With PET-OMat-S (machine-learned potential), we obtain for CoNiCu₃ in Fmm2, #42 (ordered, space group I4mm) a volume per atom of 11.4 Å³ per atom.
With OFR2, we obtain for Ni₃Cd in I4/mmm, #139 a magnetization M of 0.31 μB per atom.
With SevenNet-l3i5 (machine-learned potential), we obtain for Pt₂PdNi₃ in P3m1, #156 a formation energy of 0.10 eV atom⁻¹.
With MACE-MPA-0 (machine-learned potential), we obtain for PtCo₂PdNi₄ in Pmmm, #47 a formation energy of 0.00 eV atom⁻¹.